DFT results

formula, symmetry, functional, result
Co₇Zn, "P6̄m2, no. 187", derived from r²SCAN and from the RPA on formation and cohesion (on r²SCAN's orbitals), formation energy difference (RPA − DFT) 0.001 eV/atom
KBaI₃, "R3c, no. 161", r²SCAN+rVV10, G 3 GPa; Young's modulus E 8 GPa